Computed values

Crystal; System; Functional; Remark; Result
OH-terminated a-MoO3 (4.1 OH/nm²) as a model for molybdenum native oxide; "reaction Ru(tmm)(CO)3 → Ru(tmm)(CO)2* + CO (Ru(tmm)(CO)3 = tricarbonyl(trimethylenemethane)ruthenium) at a full inhibitor layer of butanethiol (bound by BuSH + OH* → C4H9S* + H2O; 4.1 per nm²), less one molecule per cell,, 1.46 nm² surface unit cell"; optB88-vdW//r2SCAN+rVV10; "not checked against measurements; one patch of a glass that a learned potential made"; "energy change of reaction from isolated reactants to adsorbed products 0.64 eV; ΔE_rxn (separated reactants → separated products) 0.90 eV"
bare Cu(111) surface; "HfCl4 adsorbed on a full inhibitor layer of FC6H4NH2 (bound by FC6H4NH2 → C6H5NF* + ½ H2; 5.4 per nm²), 1.48 nm² surface unit cell"; transition-state theory on r2SCAN+rVV10; "not checked against measurements; with estimated vibrations"; "activation energy of non-dissociative desorption at 250 °C (Arrhenius) 0.41 eV; log10(ν_des / s⁻¹) for desorption of the intact molecule at 250 °C 16.8; log10 k_des (k_des in s⁻¹) for desorption of the intact molecule at 150 °C 12.0; log10 k_des (k_des in s⁻¹) for desorption of the intact molecule at 250 °C 12.9"
dried amorphous SiO2, with strained, exposed Si and 1.4 free OH per nm²; "reaction Hf(MeCp)2Me(OMe) → Hf(MeCp)2(OMe)* + Me* (opening one of the surface's Si-O bonds; Hf(MeCp)2Me(OMe) = methoxo(methyl)bis(methylcyclopentadienyl)hafnium), 1.45 nm² cell"; rev-vdW-DF2//r2SCAN+rVV10; "r2SCAN+rVV10 missed its lab check on barriers; a higher saddle may lie on the way; one patch of a glass that a learned potential made; the slab has a lower form"; "activation barrier from the adsorbed state 0.80 eV; E_TS relative to the separated reactants -1.03 eV"
bare Ru(0001); "RuO4 adsorbed on a full inhibitor layer of benzenethiol (bound by PhSH → C6H5S* + ½ H2; 1.9 per nm²), less one molecule per cell,, 1.57 nm² cell, gas at 10 Pa"; transition-state theory on rev-vdW-DF2//r2SCAN+rVV10; "not checked against measurements; with estimated vibrations"; log10(equilibrium coverage) of the molecularly adsorbed species at 250 °C, as a fraction of sites and with reactions neglected 0.0
bare W(110) surface; "tetrakis(dimethylamido)hafnium adsorbed on a full inhibitor layer of 1-octanethiol (bound by OctSH → C8H17S* + ½ H2; 6.1 per nm²), less one molecule per cell,, 1.48 nm² surface unit cell"; rev-vdW-DF2//r2SCAN+rVV10; not checked against measurements; adsorption energy for molecular (undissociated) adsorption, negative if favourable -0.52 eV
clean TiN(100); "reaction [C4H9S]* + ZrCp(NMe2)3 → NMe2* + [C4H9S]Zr(C5H5)(NMe2)2 (ZrCp(NMe2)3 = (cyclopentadienyl)tris(dimethylamido)zirconium) at a full inhibitor layer of butanethiol (bound by BuSH → C4H9S* + ½ H2; 5.6 per nm²), less one molecule per cell,, 1.78 nm² surface unit cell, gas-phase pressure of 10 Pa"; transition-state theory on rev-vdW-DF2//r2SCAN+rVV10; "not checked against measurements; from a constrained structure, not a true saddle; its electronic state is in doubt; the final products' energy is unknown; the reference layer relaxed to a lower form; with estimated vibrations"; "common logarithm of the net per-site reaction rate in s⁻¹ at 150 °C, competition from other reactions ignored -60.1; common logarithm of the net per-site reaction rate in s⁻¹ at 250 °C, competition from other reactions ignored -50.0; common logarithm of the net per-site reaction rate in s⁻¹ at 350 °C, competition from other reactions ignored -43.1"
bare Rh(111) surface; "reaction Ru(EtCp)2 → C14H17Ru* + H* (by C-H scission; Ru(EtCp)2 = bis(ethylcyclopentadienyl)ruthenium) at a full inhibitor layer of (dimethylamino)trimethylsilane (bound by SiMe3(NMe2) → SiC5H14N* + ½ H2; 2.0 per nm²), 0.99 nm² surface unit cell, gas-phase pressure of 10 Pa"; transition-state theory on r2SCAN+rVV10; "not checked against measurements; crowded by its periodic images; r2SCAN+rVV10's magnetism here may be an artefact; with estimated vibrations"; "Arrhenius activation energy of the reaction from the adsorbed state at 250 °C 0.87 eV; log10(A / s⁻¹) for the reaction from the adsorbed state at 250 °C 13.0; common logarithm of the forward reaction rate coefficient (per second, from the adsorbed state) at 250 °C 4.7"
molybdenum (110) surface with an ordered (2×1) oxygen adlayer in three-fold hollows at half-monolayer coverage; reaction MoO2Cl2 → MoO2Cl* + Cl*, 1.12 nm² surface unit cell, gas-phase pressure of 10 Pa; transition-state theory on optB88-vdW//r2SCAN+rVV10; "r2SCAN+rVV10 missed its lab check on sticking probabilities; a bond of the adsorbed molecule is much longer than in the gas; a lower path may exist; its electronic state is in doubt; other bonds change too; the path was followed in a higher electronic state"; common logarithm of the forward reaction rate coefficient (per second, from the adsorbed state) at 250 °C 9.7
bare Co(0001) surface; "reaction Ru(EtCp)(dmpd) → C14H19Ru* + H* (by C-H scission; Ru(EtCp)(dmpd) = (2,4-dimethylpentadienyl)(ethylcyclopentadienyl)ruthenium), 0.84 nm² surface unit cell"; r2SCAN+rVV10; "this method missed its lab check on barriers; a lower, reacted state exists; crowded by its periodic images; the saddle may be that of another motion"; activation barrier from the adsorbed state 0.57 eV
a-TiO2, 4.1 OH·nm⁻², with O-Ru(C5H5)(CO)2* from CpRu(CO)2Et (O-H* + RuCpEt(CO)2 → O-Ru(C5H5)(CO)2* + C2H6); H2 adsorbed, 1.46 nm² surface unit cell; HSE06-D3(BJ)//r2SCAN+rVV10; "not checked against measurements; one patch of a glass that a learned potential made"; adsorption energy for molecular (undissociated) adsorption, negative if favourable -0.12 eV
amorphous RuO2 film on Ru(0001) bearing 3.8 OH/nm² (model of the native oxide on Ru); "reaction C3H9OSi* + H2 → C3H10OSi + H* at a full inhibitor layer of (dimethylamino)trimethylsilane (bound by SiMe3(NMe2) + H* → SiC3H9* + C2H7N; 2.5 per nm²), 1.57 nm² surface unit cell"; r2SCAN+rVV10; "this method missed its lab check on layers' densities and losses; one patch of a glass that a learned potential made"; "energy change of reaction from isolated reactants to adsorbed products -0.66 eV; ΔE_rxn (separated reactants → separated products) 0.86 eV; reaction energy for desorption of the gaseous product 1.52 eV"
non-crystalline Al2O3 with 7.2 surface OH groups per square nanometer; "reaction O-H* + WOCl4 → O-WOCl3* + HCl at a full inhibitor layer of (dimethylamino)trimethylsilane (bound by SiMe3(NMe2) + H* → SiC3H9* + C2H7N; 2.7 per nm²), less one molecule per cell,, 1.11 nm² surface unit cell, gas-phase pressure of 10 Pa"; transition-state theory on ωB97M-V//r2SCAN+rVV10; "not checked against measurements; one patch of a glass that a learned potential made; the slab has a lower form; with estimated vibrations"; "common logarithm of the net per-site reaction rate in s⁻¹ at 250 °C, competition from other reactions ignored 4.1; common logarithm of the net per-site reaction rate in s⁻¹ at 400 °C, competition from other reactions ignored 4.0; common logarithm of the net per-site reaction rate in s⁻¹ at 550 °C, competition from other reactions ignored 3.9"